First-principles data

According to RPBE, ordered Sn0.5Ge0.5O2 (#65) has a theoretical smallest direct gap of 1.078 eV.

According to r²SCAN, the (010) ordered In0.25Ga0.25Al0.5Sb surface (#8) (11.0-Å-thick slab) has an electron affinity of 4.15 eV.

According to PET-OMat-S (machine-learned potential), a neutral La-on-Pt antisite (LaPt) (next to 4 Bi, 1 La and 3 Lu) in LuLaPt2Bi2 (#160) (24-atom host supercell, chemical potentials taken from the elemental phases) has a formation energy of 4.60 eV.

At the GGA-PBEsol level, PtNiGeSi (#26) shows a volume of 14.0 Å³ per atom.